DFT results

| formula | space group | case | method | remark | vacuum work function [eV] |
|---|---|---|---|---|---|
| Rh4NiZn | - | (100) slab, about 13 Å thick (on the ordered crystal's own axes), with Pt for the outermost Ni | HSE12s | - | 4.94 |
| AuAl8 | I4/mmm | (110) surface, 12.0 Å film | DFT (LDA) | - | 4.59 |
| ruthenium monoboride (RuB) | - | (10-10) slab, about 12 Å thick, with P for the outermost B | DFT-PBEsol | - | 5.13 |
| Ir3Cu4Al3 | P2/m | (100) surface, 11.3 Å film | DFT-HSE06 | - | 4.57 |
| PdTe5 | P2/m | (100) surface, 15.3 Å film | DFT-HSE06 | - | 4.90 |
| SrCo2Ga2 | - | (100) slab, about 10 Å thick | DFT-PBEsol | - | 3.45 |
| PdAuAl4 | - | (101) slab, about 14 Å thick ({111} on the underlying cubic axes), with In for the outermost Al | DFT-PBEsol | - | 3.93 |
| Zr2Nb2C3(11-20) surface | No. 166 | 8.0 Å film | DFT-PBEsol | - | 3.33 |
| Hf2TaNi | P4/mmm | (110) surface, 11.0 Å film | r²SCAN+rVV10 | - | 4.29 |
| Ti3VC2P2 | P3m1 | (11-20) surface, 6.2 Å film | DFT-PBEsol | - | 4.12 |
| Hf6In2S | Fm-3m | (111) surface, 21.0 Å film | r²SCAN+D3(BJ) | - | 4.02 |
| Ti3TaMn2(1 1 0) surface | No. 123 | 8.4 Å film | r²SCAN+rVV10 | - | 4.63 |
| Ta2W3 | P4/mmm | (101) surface, 12.5 Å film | HSE12 | - | 3.71 |
| RuCuAl4 | - | (100) slab, about 12 Å thick, with Ga for the outermost Al | DFT-HSE06 | - | 4.26 |
| Ge2AlTaO6 | - | Cu substituting for Ge in a sheet, 1 in 6 | LDA+U | - | 6.05 |
| La2Au4Ag3 | - | (001) slab, about 7 Å thick (on the ordered crystal's own axes) | vdW-DF3-opt1 | - | 4.06 |
| FrK2CrO4(1 0 0) surface | No. 121 | 15.9 Å film | DFT-PBEsol | - | 2.37 |
| TiPt5 | Cmmm | (100) surface, 5.8 Å film | HISS | - | 5.13 |
| LaPd7As2 | I4/mmm | (100) surface, 4.1 Å film | DFT-PBEsol | - | 4.07 |
| WPd3 | - | (100) slab, about 9 Å thick ({0001} on the underlying hexagonal axes) | vdW-DF3-opt2 | - | 5.36 |
| MnCo5(1 0 1) surface | No. 123 | 7.1 Å film | DFT-HSE06 | doubtful | 4.27 |
| La2NiGa6 | Fm-3m | (311) surface, 10.6 Å film | DFT-HSE06 | - | 3.73 |
| Mg2Rh3In(1 0 0) surface | No. 65 | 11.0 Å film | DFT-PBEsol | - | 4.44 |
| SrPdP(0 0 1) surface | No. 198 | 6.4 Å film | r²SCAN+SOC | - | 3.74 |